{"compound": "Ba1 Zn1(11-20) slab", "space_group": "P6_3/mmc", "system": "11.5 Å film", "method": "HSE06", "N(E) within ~0.2 eV of EF [states/eV per atom]": 0.657}
{"compound": "B2 VRu(110) slab", "system": "10.5 Å film", "method": "WC", "N(E) within ~0.2 eV of EF [states/eV per atom]": 1.220}
{"compound": "NiCu8Ga6", "space_group": "R-3", "system": "(10-11) surface, 11.0 Å film", "method": "LDA", "N(E) within ~0.2 eV of EF [states/eV per atom]": 0.347}
{"compound": "Ca4 Mg1(001) slab", "space_group": "P-42_1c", "system": "15.4 Å film", "method": "HISS", "remark": "doubtful", "N(E) within ~0.2 eV of EF [states/eV per atom]": 0.835}
{"compound": "RuIrCu", "system": "(101) film, about 10 Å thick, with Rh for the outermost Cu", "method": "vdW-DF-C09", "N(E) within ~0.2 eV of EF [states/eV per atom]": 1.071}
{"compound": "In1 Mg1 Ni1(010) slab", "space_group": "Pnma", "system": "4.3 Å film", "method": "r2SCAN", "remark": "doubtful", "N(E) within ~0.2 eV of EF [states/eV per atom]": 0.319}
{"compound": "Co1 Cu8(001) slab", "space_group": "I4/mmm", "system": "7.1 Å film", "method": "r2SCAN", "N(E) within ~0.2 eV of EF [states/eV per atom]": 0.389, "spin polarization near the Fermi level [%]": -8.29, "maximum local spin moment [μB]": 1.957}
{"compound": "Ni2Si", "space_group": "Fm-3m", "system": "(111) surface, 15.2 Å film", "method": "LDA", "N(E) within ~0.2 eV of EF [states/eV per atom]": 0.609}